Computed values

DFT (r2SCAN) run on LiYScIr (No. 129) finished: average volume per atom = 19.1 A^3/atom